Computed values

nickel(001) on a magnesium oxide (001) substrate; r2SCAN+rVV10 with HSE06 band edges; n-type Schottky barrier: 3.33 eV
vanadium dihydride (111) [Fm$\bar{3}$m] on magnesium oxide (100) [Fm$\bar{3}$m]; r2SCAN+rVV10 with HSE06 band edges (remark: this method failed a lab check: a barrier's change between two metals on one substrate); n-type Schottky barrier: 4.08 eV; p-type Schottky barrier: 2.61 eV
zinc/silicon(100) contact; r2SCAN with HSE06 band edges; n-type Schottky barrier: 0.554 eV; p-type Schottky barrier: 0.565 eV [measured: Zn on Si: Schottky barrier for electrons = 0.75 eV (300 K, n-type), Schottky barrier for holes = 0.5 eV (p-type)]
Ru$_2$Si/silicon(100) contact; r2SCAN with HSE06 band edges; n-type Schottky barrier: 0.690 eV; p-type Schottky barrier: 0.429 eV
tungsten(110) [Im$\bar{3}$m] on hafnium silicate (110) [I4$_1$/amd], coincidence cell 2; r2SCAN+rVV10 with HSE06 band edges (remark: this method failed a lab check: a barrier's change between two metals on one substrate); n-type Schottky barrier: 2.38 eV; p-type Schottky barrier: 4.91 eV
YPt$_2$(110) [Fd$\bar{3}$m] on lithium antimonide (110) [Fm$\bar{3}$m], coincidence cell 2; r2SCAN+rVV10 with HSE06 band edges (remark: this method failed a lab check: a barrier's change between two metals on one substrate); n-type Schottky barrier: 0.438 eV; p-type Schottky barrier: 0.591 eV
I4/mcm Mo2B(001) on Fd-3m Ge(100); r2SCAN+rVV10 with HSE06 band edges (remark: this method failed a lab check: a barrier's change between two metals on one substrate); n-type Schottky barrier: 0.563 eV; p-type Schottky barrier: 0.107 eV
molybdenum(110) [Im$\bar{3}$m] on lanthanum aluminate (110) [Pm$\bar{3}$m]; r2SCAN+rVV10 with HSE06 band edges (remark: this method failed a lab check: a barrier's change between two metals on one substrate); n-type Schottky barrier: 1.01 eV; p-type Schottky barrier: 3.86 eV
erbium arsenide (100) [Fm$\bar{3}$m] on calcium sulfide (100) [Fm$\bar{3}$m], coincidence cell 2; r2SCAN+rVV10 with HSE06 band edges (remark: this method failed a lab check: a barrier's change between two metals on one substrate; 4f levels left out); n-type Schottky barrier: 1.55 eV; p-type Schottky barrier: 1.84 eV
bismuth(0001) on a SnO2-terminated barium stannate (001) substrate; r2SCAN+rVV10 with HSE06 band edges; n-type Schottky barrier: 0.129 eV
Pnma Ru4Si3(001) on Fm-3m CaS(100); r2SCAN+rVV10 with HSE06 band edges (remark: this method failed a lab check: a barrier's change between two metals on one substrate); n-type Schottky barrier: 1.15 eV; p-type Schottky barrier: 2.24 eV
iron monostannide (0001) [P6/mmm] on titanium dioxide (101) [P4$_2$/mnm], coincidence cell 2; r2SCAN+rVV10 with HSE06 band edges (remark: this method failed a lab check: a barrier's change between two metals on one substrate); n-type Schottky barrier: 0.437 eV; p-type Schottky barrier: 2.94 eV